Computed values

When a C atom (in CH3Al; bonded to 3 H and Al) of the adsorbed product of the step O-H* + O-AlMe2* → (O)2AlMe* + CH4 (earlier: AlMe3 monomer binds at O-H and loses Me as CH4) on amorphous SiO₂ bearing 4.1 OH groups per square nanometer (surface concentration Γ = 0.69 nm⁻²) is calculated with PBEsol ΔSCF on r2SCAN+rVV10 geometries (remark: its lab check passed, but had no case like this; one small patch, and a learned potential made the glass; the surface is metastable, as it has a lower form; the product may have lower forms), the binding energy Eb of the carbon 1s level with respect to the vacuum level of the surface without adsorbates (calibrated to one measured line) is 290.22 eV.
We ran r2SCAN ΔSCF on r2SCAN+rVV10 geometries on a C atom (in CH3; bonded to 3 H, and to 3 Ru of the surface) of the adsorbed product of the step SiMe3* → SiMe2* + Me* (earlier: SiMe3(NMe2) dissociates at its bond to NMe2) on bare Ru(0001) surface (surface concentration Γ = 0.99 nm⁻²) (remark: its lab check passed, but had no case like this; the product may have lower forms) and found that its C 1s binding energy (referenced to the Fermi level, calibrated to one measured line) is 284.18 eV.
We ran r2SCAN ΔSCF on r2SCAN+rVV10 geometries on a C atom (in a molecule with no bond to the surface; bonded to 3 H and C) of intact adsorbed acetic acid on OH/H-terminated Si(100)-(2×1) (one of each per dimer, all OH on the same side of the dimer row) (surface concentration Γ = 0.85 nm⁻²) (remark: at best metastable, as a reacted form is lower) and found that its binding energy Eb of the carbon 1s level with respect to the vacuum level of the surface without adsorbates (calibrated to one measured line) is 290.20 eV.
When a C atom (bonded to 3 H and N; one of 10 alike) of intact adsorbed Ta(NMe2)5 on bare amorphous InGaZnO4 (coverage 0.86 per nm²) is calculated with HSE06 ΔSCF on r2SCAN+rVV10 geometries (remark: its lab check passed, but had no case like this; one small patch, and a learned potential made the glass; partly dissociated, with a bond stretched by over 18%; at best metastable, as a reacted form is lower; a bond of the surface opens), the binding energy Eb of the carbon 1s level with respect to the vacuum level of the surface without adsorbates (calibrated to one measured line) is 291.23 eV.